Formula; Symmetry; System; Functional; Remark; Shortest F-B interatomic distance [Å]; Distance from F to the nearest ideal B lattice site [Å]; F hop length [Å]
hexagonal tantalum boride TaB2; P6/mmm; interstitial F diffusion, at the highest-energy saddle point for 3D diffusion, F coordinated by 2 B; r2SCAN; the real crystal is probably full of vacancies, unlike this ideal one; 1.49; 0.98; 1.83